MnBeO$_2$ (No. 122) by TM (remark: not the ground state) → magnetic moment 1.25 μB per atom
Ge$_2$MnSe$_4$ (No. 12), spins 120° spiral by rev-vdW-DF2 → max. atomic spin moment m$_s$ 2.890 μB
V5Rh6Ni (Immm) by HSE → volume per atom 13.0 Å3/atom
Rh$_2$NpGe$_2$ (No. 139), +4.5% uniaxial strain along [001], other dimensions held by HSE → density of states within about 0.2 eV of the Fermi energy 0.337 states/eV per atom, spin polarization around the Fermi energy 2.64 %, max. atomic spin moment m$_s$ 3.839 μB